Calculated properties

A Cl atom (in ClSb; bonded to Sb) of the adsorbed product of the step O-H* + O-SbCl2* → (O)2SbCl* + HCl (earlier: SbCl3 binds at O-H and loses Cl as HCl) on OH-terminated amorphous SiO2 (4.1 OH nm⁻²) (coverage 0.69 per nm²) was studied in r2SCAN+rVV10 (remark: one small patch, and a learned potential made the glass; the surface is metastable, as it has a lower form; the product may have lower forms), where its chlorine–antimony bond length equals 2.35 Å and its height above the topmost non-hydrogen atom of the adsorbate-free surface equals 2.2 Å.
Within ωB97M-V//ωB97X-D3(BJ), the gas-phase dissociative electron attachment e⁻ + SeMe(OtBu) → Se(OtBu) + CH3⁻ (remark: not checked against measurements) is found to have a thermochemical threshold at 0 K of 2.44 eV.
Within r2SCAN+rVV10, the reaction OH* + N2H4 → NHNH2* + H2O (surface group's replacement) on hydroxylated α-Al2O3(0001), with 15.3 bridging OH per nm² (1.37 nm² cell) is found to have a zero-point vibrational energy (ZPVE) correction to the barrier from the adsorbed state of -0.16 eV, a vibrational zero-point contribution to the saddle-point energy relative to the reactants at infinite separation of -0.12 eV and a ΔE_ZPE for reactant adsorption before reaction of 0.04 eV.
the reaction Al(EtCp)(CH3)2* → Al(EtCp)(CH3)* + CH3* on Al/Ru-terminated RuAl(110) was studied in optB88-vdW//rev-vdW-DF2 (remark: the same calculation in rev-vdW-DF2 missed its lab check; an adsorbate's ring lies on the surface, and has nearly left its metal; the top lies below the separated reactants or products), where its forward barrier Ea,fwd, referenced to the adsorbed reactant equals -0.01 eV.
the reaction in which HF2⁻ cleaves the Hf–N bond of Hf(OH)3-NHHf(OH)3, a model fragment of an oxidised hafnium nitride surface, in an aqueous medium (3 further explicit waters, etchant at 1 mol/L, a path on which the metal first binds the new group) was studied in ωB97M-V/SMD//B3LYP-D4 (remark: this method missed its lab check; rough, as its top isn't a saddle; the metal has fewer neighbors than in many solids, so may react far more easily than its film; the metal may hold too few waters; ωB97M-V's barriers on metals are below measured ones; forms with a further bridge, which can be much lower, were left out), where its ΔG‡ at 25 °C (maximum rise in G from the reactants or any prior minimum) equals 65.3 kJ mol⁻¹ and its log10 of the Eyring rate constant per bond (s⁻¹) at 25 °C and 1 M etchant equals 1.4.
Interstitial Cl in ferroelectric LiNbO3 (R3c) (in the growth that favours it most, with chemical potentials relative to the elements of -1.2 eV for Cl) was studied in r2SCAN with HSE06 band edges (remark: a lower state may be missing; the guest may have taken a host atom's site; an unsure finite-size correction; not checked against measurements), where its ΔEf(q = +5) with the Fermi energy at the VBM equals -4.53 eV.
Within PBEsol on HSE06 geometries, a defect pair of C incorporated on the B sublattice and a vacancy on the N sublattice in BN (F-43m) (charge +1, spin 1/2, about C3v symmetry, nucleus: B with 4 N at 1.56 Å, 3.7 Å from the atom with the most spin, mean of 3 alike) is found to have a ¹¹B isotropic HFCC of 3.37 MHz, a ¹¹B anisotropic hyperfine constant b (A∥ = a + 2b) of 0.61 MHz, a CQ(¹¹B) of 0.11 MHz and a site spin magnetisation (Voronoi-cell integration) of 0.002 electrons.
Within r2SCAN+rVV10, the reaction N-H* + Ti(NMe2)4 → N-Ti(NMe2)3* + HNMe2 (first ligand exchange) on Si(100)-(2×1), with one NH2 and one H on each dimer, and every NH2 on the same side of the row (1.18 nm² cell) (remark: its k-points omit Γ, so the gap may be too wide) is found to have an energy of the slab's highest occupied state with respect to vacuum prior to reaction of -4.53 eV, a lowest unoccupied eigenvalue of the slab prior to the step (E_vac = 0) of -3.01 eV and a post-reaction HOMO level of the slab relative to E_vac (any gaseous by-product removed) of -4.06 eV.
Within DD-r2SCAN, F incorporated on the O sublattice in Si2N2O (Cmc21) (net spin 1 μB at charge 0 and 0 μB at charge -1, in a metastable form at charge 0) (remark: one charge is never the lowest (negative U); it has rearranged away from the named sites) is found to have a generalized coordinate change ΔQ, charge states 0/-1 of 7.10 amu^½ Å and a maximum atomic displacement between charge states 0 and -1 of 0.96 Å.
Within DFT-PBEsol, HfO2:Eu (18.8 cat%) in the monoclinic P21/c phase with compensating V_O on 4.69% of sites (stress-free, one quasi-random Hf26Eu6O61 cell) (remark: not checked against measurements) is found to have a mean optical dielectric constant of 4.79.
A defect pair of N incorporated on the O sublattice and N incorporated on the O sublattice in bixbyite Y2O3 (charge -1, spin 1/2, about C2 symmetry, nucleus: Y with 2 N at 2.25 to 2.26 Å and 4 O at 2.30 to 2.35 Å, 2.25 Å from the atom with the most spin) was studied in PBEsol on HSE06 geometries (remark: this charge is never the stable one), where its site spin magnetisation (Voronoi-cell integration) equals -0.013 electrons.
Within harmonic transition-state theory on optB88-vdW//rev-vdW-DF2, CH3CH(a) → CH2CH(a) + H(a) on Ti5Si3(0001)-Si/Ti (remark: the same calculation in rev-vdW-DF2 missed its lab check on barriers; the program warned about an electronic state) is found to have a log10(kf/s⁻¹) at 200 °C of 5.5, a log10(kf/s⁻¹) at 300 °C of 6.8, a log10(kf/s⁻¹) at 400 °C of 7.7 and a log10 of the reverse reaction rate per site in s⁻¹ at unit coverages and 300 °C of -2.5.